Calculated properties

Lu1 O19 Ta7(10-11) surface [P-6c2]; r2SCAN; surface energy γ 1.41 J/m2
NiPd7 [Fm-3m], u: 4.5, double counting: fixed, bands: pbesol, kelvin: 600; PBEsol+DMFT at 600 K with U = 4.5 eV and a fixed double counting; share of the density of states projected onto magnetic ions at the poorer gap edge in dynamical mean-field theory (0 if there is no gap or a wide band sets it) 0.00 %
Ga2 O7 Si2 [P-1]; r2SCAN; average volume per atom 11.0 Å^3/atom
ZnSnAsP [I212121]; HSE06, with r²SCAN's spin-orbit correction; calculated band-gap energy (Eg) in the PV cell 1.15 eV
CaCu5-type YCu5; r2SCAN; calculated VBM–CBM gap 0.00 eV
RuGe2 [C2/m]; r2SCAN; total magnetic moment per atom 0.00 Bohr magnetons per atom
Cs2HfO3 [Cmcm]; r2SCAN; theoretical density 6.33 g/cm³; energy relative to competing phases -71 meV/atom; atomisation energy per atom 5.40 eV per atom
Al2 Ge1 Mn3(100) surface [Cmmm]; r2SCAN; work function Φ 4.45 eV